DFT results

| Formula | System | Functional | Remark | Quadrupole coupling C_Q of ¹⁷O [MHz] |
|---|---|---|---|---|
| amorphous Ga-Zn oxide (Ga:Zn = 1:5) | O atom (bonded to 1 Ga and 3 Zn; 3.96 Å from the defect) at an O vacancy (charge 0; the missing O was bonded to 1 Ga and 3 Zn; nearest metals Ga at 1.6 Å, Zn at 1.7 Å, Zn at 2.6 Å, Zn at 2.8 Å and Ga at 3.2 Å) | HSE06 on r2SCAN geometries | such values missed their lab check; a learned potential made the glass | -2.71 |